Within r2SCAN, delafossite YCuO2 (space group R-3m) is found to have a density of 5.00 g/cm³, an energy above competing phases of 21 meV/atom and a cohesive energy of 6.02 eV/atom. Within r2SCAN+rVV10, TaMn₂ Laves phase is found to have a density of 11.48 g/cm³, a cohesive energy of 5.20 eV/atom and a states at Fermi level of 0.797 per eV per atom. Within r2SCAN+U+rVV10, WOF4 (space group I4/m) is found to have a density of 4.67 g/cm³ and an energy above competing phases of 62 meV/atom. In the lab, WOF4 (monoclinic, C2/m) shows a density of 5.07 g/cm³. orthorhombic VRu₂Rh₈Ir (space group Pmm2) was studied in r2SCAN, where its density equals 12.89 g/cm³, its energy above competing phases equals 25 meV/atom, its cohesive energy equals 5.80 eV/atom and its states at Fermi level equals 1.04 per eV per atom. Cs2W3Mo3Se3S3 (space group P-6) was studied in r2SCAN+rVV10, where its density equals 6.96 g/cm³ and its cohesive energy equals 5.24 eV/atom. rhombohedral BaLaMgAuO₆ (space group R3) was studied in r2SCAN, where its density equals 7.59 g/cm³, its energy above competing phases equals 72 meV/atom and its cohesive energy equals 5.02 eV/atom. Within r2SCAN, wurtzite GaN (space group P63mc) is found to have a density of 6.09 g/cm³, an energy above competing phases of -625 meV/atom and a cohesive energy of 4.44 eV/atom. In experiments on it, the density is 6.07 g/cm³ (hexagonal) and the cohesive energy is 4.53 eV per atom (wurtzite). rhombohedral Al₃SnGeSb₃ (space group R3m) was studied in r2SCAN+rVV10, where its density equals 4.55 g/cm³, its energy above competing phases equals 40 meV/atom and its cohesive energy equals 3.53 eV/atom. AgGaGe2P4 (space group I-42m) was studied in r2SCAN, where its density equals 4.49 g/cm³, its energy above competing phases equals 49 meV/atom and its cohesive energy equals 3.49 eV/atom. Ag6SnBi (space group Pmm2) was studied in r2SCAN, where its density equals 10.27 g/cm³, its energy above competing phases equals 50 meV/atom, its cohesive energy equals 2.80 eV/atom and its states at Fermi level equals 0.25 per eV per atom. Within r2SCAN, rhombohedral Ti₃NbMoC₅ (space group R3m) is found to have a density of 6.28 g/cm³, an energy above competing phases of 58 meV/atom, a cohesive energy of 7.15 eV/atom and a states at Fermi level of 0.29 per eV per atom. Within r2SCAN+rVV10, NaLiGa6Sn2P8 (space group P3m1) is found to have a density of 4.02 g/cm³, an energy above competing phases of 33 meV/atom and a cohesive energy of 3.58 eV/atom. cubic NpMn₂ (space group Fd3̄m) was studied in r2SCAN, where its density equals 11.14 g/cm³, its energy above competing phases equals 41 meV/atom, its cohesive energy equals 3.63 eV/atom and its states at Fermi level equals 1.01 per eV per atom. cubic NaCd₁₂In (space group Fm3̄c) was studied in PBEsol, where its density equals 7.60 g/cm³ and its states at Fermi level equals 0.31 per eV per atom. tetragonal CdGa₂SnP₄ (space group P4̄2m) was studied in r2SCAN+rVV10, where its density equals 4.56 g/cm³, its energy above competing phases equals 41 meV/atom and its cohesive energy equals 3.43 eV/atom. triclinic BiZn₄Sb₇O₁₆ (space group P1) was studied in r2SCAN+rVV10, where its density equals 6.15 g/cm³, its energy above competing phases equals 61 meV/atom and its cohesive energy equals 4.11 eV/atom.